Crystal & Space group & Case & Theory & Result \\
\hline
Al2AsSb & P-4m2 & - & DFT (PBEsol) & cell volume per atom 25.9 A^3/atom \\
rhombohedral LaBiFe$_2$O$_6$ & No. 155 & (0001)-layered antiferromagnetic order & DFT (PBEsol) & net magnetic moment μ 0.00 Bohr magnetons per atom \\
Hg2ZnSe3 & P3m1 & - & DFT (PBEsol) & density 7.280 g/cm³; average nearest-neighbor distance 2.554 Å; lattice constant a 4.209 Å; lattice parameter c 20.92 Å; average nearest-neighbor distance at the 4-coordinate Hg site 2.637 Å \\
cubic dipalladium silicide & No. 225 & +1.5% (001) biaxial strain & PET-OMat-S (machine-learned potential) & lowest optical phonon frequency at Γ (imaginary shown as negative) 171.0 cm^-1 \\
tetragonal lithium metaaluminate & No. 92 & +0.8% (001) biaxial strain & DFT (r2SCAN) & calculated band gap 5.40 eV \\
monoclinic GeSiO$_4$ & No. 5 & -1% uniaxial strain parallel to [001] & PBE+D3(BJ) & cell volume per atom 15.2 A^3/atom \\
orthorhombic CaGaAlTe$_4$ & No. 23 & - & DFT (PBE) & enthalpy of formation -0.71 eV/atom \\
tetragonal Ba$_2$ZrSnO$_6$ & No. 123 & - & DFT (PBE) & Hill-averaged shear modulus G$_H$ 90.53 GPa; Young's modulus (Voigt–Reuss–Hill average) 224.1 GPa; elastic stiffness coefficient c$_{11}$ 267.6 GPa; elastic stiffness coefficient c$_{12}$ 77.79 GPa; elastic stiffness coefficient c$_{13}$ 79.62 GPa \\